1. Cu23Ag17 (space group #1): r²SCAN calculated density 9.75 g/cm^3, decomposition energy (negative if stable) 115 meV atom⁻¹, atomisation energy per atom 3.34 eV atom⁻¹, Fermi-level density of states 0.28 per eV per atom
2. CuAl2(110) deposited on Hf2Si(101): r²SCAN+rVV10 W_sep 3.22 J/m2, minimum interfacial distance 2.45 Å, Φ(CuAl2) − Φ(Hf2Si) 0.857 eV
3. RbTbSe2(10-11) deposited on Si(100): r²SCAN+rVV10 W_sep 0.901 J/m2, minimum interfacial distance 2.30 Å, interface dipole Δ -1.87 eV
4. I4/mmm WSi2(001) on P21/c La2SiO5(100), fit 2: r²SCAN+rVV10 (remark: this method failed a lab check: work of separation) W_sep 1.41 J/m2
5. TiN(100) deposited on Ca4Bi2O(001): r²SCAN+rVV10 minimum interfacial distance 2.48 Å, interface dipole Δ -0.186 eV
6. Pd(111) coating on ZnAl2O4(001): r²SCAN+rVV10 with HSE06 band edges n-type Schottky barrier 3.23 eV
7. Cr/InAlAs2(110): r²SCAN with HSE06 band edges (remark: this method failed a lab check: a barrier's change between two contacts on one III–V crystal; this method failed a lab check: a barrier's change between two nitrides or other such compounds on Si or Ge) n-type Schottky barrier 0.223 eV, p-type Schottky barrier 1.14 eV
8. SnS(100) deposited on AlAs(110): r²SCAN+rVV10 W_sep 0.474 J/m2, minimum interfacial distance 2.28 Å, interface dipole Δ -1.04 eV
9. TiO2(110) (P42/mnm) deposited on TeO3(12-32): r²SCAN+rVV10 with HSE06 band edges valence-band edge of TiO2 above that of TeO3 0.224 eV, conduction-band edge of TiO2 above that of TeO3 0.452 eV
10. ThOTe(001) deposited on Si(100): r²SCAN+rVV10 minimum interfacial distance 2.60 Å, interface dipole Δ -0.229 eV
11. TiAl(101) deposited on SrMg2As2(0001): r²SCAN+rVV10 (remark: this method failed a lab check: work of separation) W_sep 1.27 J/m2
12. Ca2(CO3)F2 (space group Pbcn): r²SCAN+rVV10 bulk modulus B0 86 GPa
13. SnS(100) deposited on BaH2(001), fit 2: r²SCAN+rVV10 W_sep 0.466 J/m2, minimum interfacial distance 2.01 Å, interface dipole Δ 1.47 eV
14. P63mc AlN(11-20) on R-3m Sb2Te3(0001): r²SCAN+rVV10 W_sep 0.467 J/m2, minimum interfacial distance 2.87 Å, interface dipole Δ 0.447 eV
15. Aea2 Si2CN4(100) on F-43m TiCoSb(110): r²SCAN+rVV10 with HSE06 band edges valence-band edge of Si2CN4 above that of TiCoSb -1.97 eV, conduction-band edge of Si2CN4 above that of TiCoSb 2.39 eV
16. RbLuS2(10-14) deposited on Ba4As2O(101): r²SCAN+rVV10 with HSE06 band edges valence-band edge of RbLuS2 above that of Ba4As2O -1.43 eV, conduction-band edge of RbLuS2 above that of Ba4As2O 0.669 eV